Calculated properties

Formula & Space group & System & Theory & Remark & Weakest principal silicon-29 hyperfine coupling [MHz] & Middle principal silicon-29 HFC value by magnitude [MHz] & Largest-magnitude principal value of the ²⁹Si hyperfine tensor [MHz] \\
\hline
4H-SiC & P63mc & W on Si's site, 4H polytype, charge -1, spin 3/2, on the hexagonal site of Si, about C3v symmetry, nucleus: Si with 4 C at 1.85 to 1.90 Å, 3.13 Å from the atom with the most spin, mean of 3 alike & HSE06 & the isotropic part lacks core polarization & -7.06 & -7.10 & -9.07 \\